DFT results

tetragonal cadmium sulfide (CdS) (space group P4₂/mnm) by GGA-PBEsol → theoretical direct band gap 1.178 eV [observed: CdS (P63mc): band gap 2.5 eV (298 K)]
orthorhombic Ca-Pd-Zn compound Ca₂Pd₂Zn (space group Immm) by HSE → lowest zone-center optical phonon frequency (negative if imaginary) 96.35 cm-1